Computed values

When BaGa2GeS6 (BGGS) (space group P1, no. 1) is calculated with r²SCAN, the high-frequency edge of the phonon DOS is 419 1/cm, the frequency of the uppermost LO branch as q → 0 is 419 1/cm, the mean vibrational frequency is 213 1/cm, the θ_D (from mean phonon frequency) is 409 K, the maximum phonon gap width Δω_max is 91 1/cm and the E_ZPE is 39.6 meV atom⁻¹. When free holes in BaCuScTeSe2 (space group Cmcm, no. 63) is calculated with r2SCAN + SOC (remark: The undoped crystal's own electrons and holes change the coefficient by 10 μV/K or more up to 10¹⁸ per cm³ at 600 K and up to 10¹⁹ at 900 K, and the second set's often at heavier doping and lower temperature too. Those values hang on the gap, and on giving electrons and holes the same relaxation time. r2SCAN usually makes a gap too narrow. HSE06 gives these bands a gap of 0.93 eV), the Seebeck coefficient α for a doping density of 1e+18/cm³ at 900 K is 118 uV/K, the Seebeck coefficient α for a doping density of 1e+19/cm³ at 900 K is 304 uV/K, the Seebeck coefficient α for a doping density of 1e+20/cm³ at 900 K is 203 uV/K and the Seebeck coefficient α for a doping density of 1e+21/cm³ at 900 K is 75 uV/K. We ran HSE06 + SOC on free holes in AgInGa4Te8 (space group C2, no. 5) and found that its max. power factor/τ (Seebeck magnitude ≥ 100 μV/K, T = 300 K) is 5.9 ×10¹⁰ W/(m K² s). We ran r2SCAN + SOC on Sb2TeS2 (space group R3m, no. 160) (remark: The undoped crystal's own electrons and holes change the coefficient by 10 μV/K or more up to 10¹⁸ per cm³ at 600 K and up to 10¹⁹ at 900 K, and the second set's often at heavier doping and lower temperature too. Those values hang on the gap, and on giving electrons and holes the same relaxation time. r2SCAN usually makes a gap too narrow. HSE06 gives these bands a gap of 0.70 eV) and found that its equilibrium electron-hole pair density of the undoped crystal at 300 K is 1.1e+15 cm^-3, its equilibrium electron-hole pair density of the undoped crystal at 600 K is 4.8e+17 cm^-3 and its equilibrium electron-hole pair density of the undoped crystal at 900 K is 5.2e+18 cm^-3. When Bi2In2Te5 (space group P-3m1, no. 164) is calculated with r2SCAN+rVV10, the Bi-projected ⟨ω_ph⟩ is 64 1/cm, the In-projected ⟨ω_ph⟩ is 89 1/cm and the Te-projected ⟨ω_ph⟩ is 87 1/cm. When K3Mo2Cl9 (potassium nonachlorodimolybdate(III)) (space group P6_3/m, no. 176) is calculated with r2SCAN+U+rVV10 (remark: without LO-TO splitting), the top zone-centre optical mode is 349 1/cm. When NaSr3RuO6 (space group R-3c) (at 300 K) is calculated with r²SCAN, the lattice thermal conductivity is 5.0 W/m·K, the lattice thermal conductivity κ_l in the absence of isotopic disorder is 5.0 W/m·K, the lattice thermal conductivity κ_L for 100 nm grains is 3.5 W/m·K, the lattice thermal diffusivity is 2.0 mm²/s, the volumetric specific heat at constant volume is 2.45 MJ/(m³ K) and the anharmonic phonon linewidth as a percentage of phonon frequency (weighted by heat capacity) is 1.7. When AgCuIn2Sn2S8 (space group Imm2, no. 44) is calculated with r2SCAN + SOC (remark: The undoped crystal's own electrons and holes change the coefficient by 10 μV/K or more up to 10¹⁸ per cm³ at 600 K and up to 10¹⁹ at 900 K, and the second set's often at heavier doping and lower temperature too. Those values, of which some even have their sign reversed, hang on the gap, and on giving electrons and holes the same relaxation time. r2SCAN usually makes a gap too narrow. HSE06 gives these bands a gap of 1.38 eV), the Seebeck coefficient along a at zero doping and T = 600 K is -402 uV/K, the Seebeck coefficient along a at zero doping and T = 900 K is -307 uV/K, the thermoelectric power of the undoped crystal parallel to the b axis at 600 K is -474 uV/K, the thermoelectric power of the undoped crystal parallel to the b axis at 900 K is -331 uV/K, the S_c (undoped, 600 K) is -476 uV/K and the S_c (undoped, 900 K) is -352 uV/K. We ran r²SCAN on Sr2YSbO6 (space group R-3, no. 148) (remark: without LO-TO splitting) and found that its top zone-centre optical mode is 757 1/cm. When Cu2CdSiSe2S2 (space group C2, no. 5) is calculated with HSE06, the high-frequency dielectric constant is 6.62, the refractive index is 2.57, the birefringence δ is 0.038, the sub-gap reflectivity R is 0.194 and the α_el is 25.7 Å³ per formula unit. We ran r2SCAN+U on MgMnTeO6 (space group P-31c) (at 300 K) and found that its median heat-carrier MFP is 52 nm, its κ-weighted median phonon speed is 3.7 km s⁻¹ and its median heat-carrier lifetime is 11 ps. When LaNb3O9 (space group P2_1/m, no. 11) is calculated with r²SCAN, the bulk modulus B is 134 GPa.